Simulation summary

- PbCs2GeCl6 (Fm-3m): r2SCAN meta-GGA formation energy -1.64 eV/atom
- ordered Ba0.5Sr0.5HfO3 (P4/mmm), under uniaxial strain of -0.5% in the [001] direction: SCAN mean electron effective mass 0.48 m_e
- ordered In0.75Ga0.25Sb0.25P0.75 (R3m), -0.5% (0001) biaxial strain: DFT-LDA (remark: doubtful: the gap is so narrow that the bands may be crossed or inverted) calculated band gap 0.05 eV
- CrCd2O4 (I4/mmm): MACE-MPA-0 (machine-learned potential) volume 12.2 Å³/atom
- SrAl2TiO6 (I-42m): MS2 (remark: doubtful: it includes the strain energy of another functional's geometry) formation energy -2.87 eV/atom
- AlTiNbC (P63mc): DFT (PBE) (remark: doubtful: it includes the strain energy of another functional's geometry) energy relative to the P-3m1 order -22.45 meV/atom
- Au2PdIn (P3m1): DFT (PBE) density of states within about 0.2 eV of the Fermi level 0.357 states/eV per atom
- Ir2CoSi6 (P-3m1), under uniaxial strain of -1% in the [1-100] direction: vdW-DF density of states within about 0.2 eV of the Fermi level 0.329 states/eV per atom
- TaSn2ScO6 (Pmm2): DFT (PBE) formation energy -2.32 eV/atom
- anti-Ruddlesden-Popper Sr4Sb2O (I4/mmm): r2SCAN meta-GGA hole mass (harmonic mean over directions) 0.316 m_e
- VGaCa2O6 (Fm-3m): PBE+U net magnetic moment 0.00 μB/atom
- Mn2Pt3Ni3 (P4mm), +1% uniaxial strain along [100]: MACE-MPA-0 (machine-learned potential) volume 13.6 Å³/atom
- In3PAsSb (P3m1): DFT-LDA lowest optical phonon at the zone centre (negative if imaginary) 31.94 cm⁻¹
- Ni4YB (P6/mmm): DFT (PBEsol) density of states within about 0.4 eV of the Fermi level 0.588 states/eV per atom
- SnCaNCl (R3m): PET-MAD-S 1.6 (machine-learned potential) lowest optical phonon at the zone centre (negative if imaginary) 82.73 cm⁻¹
- Ni9Mn3Tm2P7 (P-6): DFT (PBE) lattice constant a 9.142 Å, lattice constant c 3.563 Å